Computed values

* (100)-oriented Fr1 Hg1 Li1 Se2 surface (I-4m2), thickness t = 6.6 Å: DFT (PBEsol) avg. NN distance rNN 2.737 Å, vertical distance between the film's topmost and bottommost nuclei 4.852 Å, closest atom–atom distance 2.419 Å